Relaxed structures from a DFT study of perovskite SrZrO3 with 2 Nd for Sr and 1 Sr vacancy in 8 formula units; lowest arrangement found, stress-free

They can include metastable forms, forms that only their symmetry keeps from distorting, and reference structures, such as a clean host or a free molecule. Many lattices were held, and may come from another functional. Learned potentials proposed many of the starting structures, and made any amorphous part.

A crystal, started in the perovskite structure (Nd2Sr5Zr8O24), loosely relaxed in PBEsol with the lattice free:
{"group": "Pmm2", "cell": {"a": 8.162, "b": 8.178, "c": 8.138}, "sites": [["Nd", "1a", 0, 0, 0.0335], ["Nd", "1d", 0.5, 0.5, 0.9934], ["O", "2e", 0.1891, 0, 0.2732], ["O", "2e", 0.2446, 0, 0.7307], ["O", "2f", 0.2486, 0.5, 0.8122], ["O", "2f", 0.2913, 0.5, 0.2024], ["O", "2g", 0, 0.2566, 0.7093], ["O", "2g", 0, 0.2988, 0.2691], ["O", "2h", 0.5, 0.227, 0.1984], ["O", "2h", 0.5, 0.2663, 0.8098], ["O", "4i", 0.2033, 0.2099, 0.0023], ["O", "4i", 0.2722, 0.3, 0.5005], ["Sr", "1a", 0, 0, 0.5202], ["Sr", "1b", 0, 0.5, 0.0154], ["Sr", "1b", 0, 0.5, 0.5051], ["Sr", "1c", 0.5, 0, 0.9829], ["Sr", "1d", 0.5, 0.5, 0.4794], ["Zr", "4i", 0.2501, 0.25, 0.7498], ["Zr", "4i", 0.2521, 0.2478, 0.2539]]}

A crystal, started in the perovskite structure (Nd2Sr5Zr8O24), loosely relaxed in PBEsol with the lattice free:
{"group": "Pmm2", "cell": {"a": 8.14, "b": 8.157, "c": 8.187}, "sites": [["Nd", "1b", 0, 0.5, 0.9939], ["Nd", "1d", 0.5, 0.5, 0.4987], ["O", "2e", 0.2238, 0, 0.2075], ["O", "2e", 0.2305, 0, 0.794], ["O", "2f", 0.2935, 0.5, 0.7121], ["O", "2f", 0.3047, 0.5, 0.2787], ["O", "2g", 0, 0.3042, 0.7404], ["O", "2g", 0, 0.3108, 0.2582], ["O", "2h", 0.5, 0.2153, 0.2109], ["O", "2h", 0.5, 0.2314, 0.793], ["O", "4i", 0.2217, 0.3011, 0.998], ["O", "4i", 0.2993, 0.238, 0.4974], ["Sr", "1a", 0, 0, 0.9968], ["Sr", "1b", 0, 0.5, 0.5017], ["Sr", "1c", 0.5, 0, 0.473], ["Sr", "1c", 0.5, 0, 0.9946], ["Sr", "1d", 0.5, 0.5, 0.9967], ["Zr", "4i", 0.2489, 0.25, 0.2473], ["Zr", "4i", 0.251, 0.2479, 0.7456]]}

A crystal, started in the perovskite structure (Nd2Sr5Zr8O24), loosely relaxed in PBEsol with the lattice free:
{"group": "Pm", "cell": {"a": 8.127, "b": 8.117, "c": 8.176, "beta": 90.69}, "sites": [["Nd", "1a", 0.9772, 0, 0.5345], ["Nd", "1b", 0.9965, 0.5, 0.4736], ["O", "1a", 0.2214, 0, 0.2132], ["O", "1a", 0.2961, 0, 0.7788], ["O", "1a", 0.723, 0, 0.695], ["O", "1a", 0.8123, 0, 0.2902], ["O", "1b", 0.1851, 0.5, 0.708], ["O", "1b", 0.2649, 0.5, 0.3261], ["O", "1b", 0.7197, 0.5, 0.2581], ["O", "1b", 0.7999, 0.5, 0.7688], ["O", "2c", 0.1951, 0.2017, 0.5009], ["O", "2c", 0.2592, 0.2778, 0.0011], ["O", "2c", 0.4969, 0.2761, 0.6943], ["O", "2c", 0.4993, 0.2106, 0.2896], ["O", "2c", 0.7275, 0.1971, 0.0016], ["O", "2c", 0.8031, 0.2773, 0.5024], ["O", "2c", 0.9968, 0.1952, 0.775], ["O", "2c", 0.9985, 0.3068, 0.2244], ["Sr", "1a", 0.4734, 0, 0.5169], ["Sr", "1a", 0.4812, 0, 0.0216], ["Sr", "1a", 0.9901, 0, 0.0087], ["Sr", "1b", 0.0194, 0.5, 0.988], ["Sr", "1b", 0.5189, 0.5, 0.4884], ["Zr", "2c", 0.2482, 0.2526, 0.2519], ["Zr", "2c", 0.2496, 0.2529, 0.7522], ["Zr", "2c", 0.7425, 0.2525, 0.7564], ["Zr", "2c", 0.7473, 0.2499, 0.2483]]}

A crystal, started in the perovskite structure (Nd2Sr5Zr8O24), loosely relaxed in PBEsol with the lattice free:
{"group": "Pm", "cell": {"a": 8.128, "b": 8.15, "c": 8.141, "beta": 90.82}, "sites": [["Nd", "1b", 0.9783, 0.5, 0.0325], ["Nd", "1b", 0.9788, 0.5, 0.5141], ["O", "1a", 0.1992, 0, 0.2161], ["O", "1a", 0.265, 0, 0.8082], ["O", "1a", 0.7239, 0, 0.7584], ["O", "1a", 0.8029, 0, 0.2692], ["O", "1b", 0.2105, 0.5, 0.6987], ["O", "1b", 0.3027, 0.5, 0.2742], ["O", "1b", 0.7274, 0.5, 0.2002], ["O", "1b", 0.8202, 0.5, 0.7784], ["O", "2c", 0.0014, 0.3102, 0.2846], ["O", "2c", 0.1986, 0.3004, 0.9973], ["O", "2c", 0.2746, 0.2253, 0.4975], ["O", "2c", 0.5003, 0.2942, 0.7845], ["O", "2c", 0.5017, 0.2234, 0.1893], ["O", "2c", 0.7311, 0.3121, 0.4989], ["O", "2c", 0.804, 0.2379, 0.0003], ["O", "2c", 0.999, 0.2146, 0.6973], ["Sr", "1a", 0.03, 0, 0.4842], ["Sr", "1a", 0.513, 0, 0.9841], ["Sr", "1a", 0.9998, 0, 0.9828], ["Sr", "1b", 0.4799, 0.5, 0.016], ["Sr", "1b", 0.4812, 0.5, 0.5214], ["Zr", "2c", 0.2479, 0.2479, 0.7486], ["Zr", "2c", 0.256, 0.2479, 0.251], ["Zr", "2c", 0.7446, 0.247, 0.2539], ["Zr", "2c", 0.7492, 0.2488, 0.7485]]}

A crystal, started in the perovskite structure (Nd2Sr5Zr8O24), loosely relaxed in PBEsol with the lattice free:
{"group": "Pm", "cell": {"a": 8.126, "b": 8.143, "c": 8.15, "beta": 90.82}, "sites": [["Nd", "1a", 0.4688, 0, 0.5244], ["Nd", "1a", 0.9759, 0, 0.0172], ["O", "1a", 0.2079, 0, 0.1996], ["O", "1a", 0.3072, 0, 0.7725], ["O", "1a", 0.71, 0, 0.6937], ["O", "1a", 0.8119, 0, 0.2684], ["O", "1b", 0.1953, 0.5, 0.7187], ["O", "1b", 0.2699, 0.5, 0.3092], ["O", "1b", 0.7142, 0.5, 0.2432], ["O", "1b", 0.7955, 0.5, 0.7728], ["O", "2c", 0.0009, 0.1952, 0.7912], ["O", "2c", 0.2202, 0.1971, 0.5], ["O", "2c", 0.2811, 0.2737, 0.0007], ["O", "2c", 0.4998, 0.2717, 0.6892], ["O", "2c", 0.5004, 0.1934, 0.2938], ["O", "2c", 0.7311, 0.1902, 0.9979], ["O", "2c", 0.795, 0.2751, 0.499], ["O", "2c", 0, 0.2871, 0.2065], ["Sr", "1a", 0.4837, 0, 0.022], ["Sr", "1a", 0.9835, 0, 0.5219], ["Sr", "1b", 0.0194, 0.5, 0.9875], ["Sr", "1b", 0.5186, 0.5, 0.4885], ["Sr", "1b", 0.9995, 0.5, 0.4805], ["Zr", "2c", 0.2496, 0.2524, 0.25], ["Zr", "2c", 0.2525, 0.254, 0.7552], ["Zr", "2c", 0.7454, 0.2521, 0.7518], ["Zr", "2c", 0.7467, 0.251, 0.2486]]}

A crystal, started in the perovskite structure (Nd2Sr5Zr8O24), relaxed in PBEsol with the lattice free:
{"group": "Pm", "cell": {"a": 8.105, "b": 8.143, "c": 8.171, "beta": 90.85}, "sites": [["Nd", "1a", 0.4738, 0, 0.0295], ["Nd", "1a", 0.9651, 0, 0.0203], ["O", "1a", 0.2118, 0, 0.1897], ["O", "1a", 0.3119, 0, 0.7846], ["O", "1a", 0.7221, 0, 0.7127], ["O", "1a", 0.8075, 0, 0.2732], ["O", "1b", 0.2152, 0.5, 0.7519], ["O", "1b", 0.2925, 0.5, 0.2706], ["O", "1b", 0.696, 0.5, 0.2195], ["O", "1b", 0.7715, 0.5, 0.8164], ["O", "2c", 0.223, 0.1969, 0.4989], ["O", "2c", 0.2976, 0.2678, 0.0004], ["O", "2c", 0.4971, 0.1935, 0.2723], ["O", "2c", 0.4989, 0.2946, 0.7133], ["O", "2c", 0.7077, 0.1888, 0.0009], ["O", "2c", 0.7687, 0.2716, 0.5007], ["O", "2c", 0.9961, 0.27, 0.1842], ["O", "2c", 0.9995, 0.1992, 0.7975], ["Sr", "1a", 0.4862, 0, 0.5143], ["Sr", "1a", 0.9804, 0, 0.5253], ["Sr", "1b", 0.02, 0.5, 0.9869], ["Sr", "1b", 0.4956, 0.5, 0.982], ["Sr", "1b", 0.5179, 0.5, 0.4899], ["Zr", "2c", 0.2413, 0.2525, 0.2546], ["Zr", "2c", 0.2476, 0.2506, 0.7484], ["Zr", "2c", 0.7471, 0.2527, 0.7517], ["Zr", "2c", 0.7495, 0.2535, 0.2544]]}

A crystal, started in the perovskite structure (Nd2Sr5Zr8O24), relaxed in r2SCAN+rVV10 with the lattice free:
{"group": "Pm", "cell": {"a": 8.125, "b": 8.165, "c": 8.192, "beta": 90.74}, "sites": [["Nd", "1a", 0.4754, 0, 0.028], ["Nd", "1a", 0.967, 0, 0.0196], ["O", "1a", 0.2125, 0, 0.1907], ["O", "1a", 0.3096, 0, 0.7852], ["O", "1a", 0.7216, 0, 0.7143], ["O", "1a", 0.8056, 0, 0.2727], ["O", "1b", 0.2149, 0.5, 0.7484], ["O", "1b", 0.2921, 0.5, 0.2711], ["O", "1b", 0.6968, 0.5, 0.2194], ["O", "1b", 0.7714, 0.5, 0.8154], ["O", "2c", 0.2231, 0.1972, 0.4988], ["O", "2c", 0.2956, 0.2692, 0.0002], ["O", "2c", 0.4971, 0.1951, 0.2725], ["O", "2c", 0.4989, 0.2931, 0.7138], ["O", "2c", 0.7079, 0.1909, 0.0009], ["O", "2c", 0.7695, 0.2716, 0.5008], ["O", "2c", 0.9962, 0.27, 0.1856], ["O", "2c", 0.9995, 0.1997, 0.7973], ["Sr", "1a", 0.4872, 0, 0.5141], ["Sr", "1a", 0.9809, 0, 0.524], ["Sr", "1b", 0.0203, 0.5, 0.9873], ["Sr", "1b", 0.4965, 0.5, 0.9831], ["Sr", "1b", 0.5162, 0.5, 0.4906], ["Zr", "2c", 0.2414, 0.2529, 0.2549], ["Zr", "2c", 0.2473, 0.2511, 0.7479], ["Zr", "2c", 0.7476, 0.253, 0.7514], ["Zr", "2c", 0.7498, 0.2539, 0.2547]]}

A crystal, started in the perovskite structure (Nd2Sr5Zr8O24), relaxed in LDA with the lattice free:
{"group": "Pm", "cell": {"a": 8.038, "b": 8.08, "c": 8.11, "beta": 90.87}, "sites": [["Nd", "1a", 0.4737, 0, 0.0297], ["Nd", "1a", 0.9649, 0, 0.0201], ["O", "1a", 0.2115, 0, 0.1889], ["O", "1a", 0.3132, 0, 0.7842], ["O", "1a", 0.7212, 0, 0.7133], ["O", "1a", 0.8081, 0, 0.274], ["O", "1b", 0.2145, 0.5, 0.7523], ["O", "1b", 0.2941, 0.5, 0.2702], ["O", "1b", 0.694, 0.5, 0.2194], ["O", "1b", 0.7719, 0.5, 0.8194], ["O", "2c", 0.2224, 0.1947, 0.4988], ["O", "2c", 0.2983, 0.2677, 0.0004], ["O", "2c", 0.497, 0.1927, 0.2732], ["O", "2c", 0.4988, 0.2962, 0.7123], ["O", "2c", 0.707, 0.1883, 0.0012], ["O", "2c", 0.7692, 0.2719, 0.5011], ["O", "2c", 0.9959, 0.2703, 0.1824], ["O", "2c", 0.9995, 0.1985, 0.7977], ["Sr", "1a", 0.4862, 0, 0.5146], ["Sr", "1a", 0.9793, 0, 0.5264], ["Sr", "1b", 0.0218, 0.5, 0.9868], ["Sr", "1b", 0.4953, 0.5, 0.9814], ["Sr", "1b", 0.5189, 0.5, 0.4888], ["Zr", "2c", 0.2412, 0.2523, 0.2548], ["Zr", "2c", 0.2476, 0.2504, 0.7478], ["Zr", "2c", 0.7472, 0.2532, 0.7523], ["Zr", "2c", 0.7495, 0.2536, 0.2542]]}
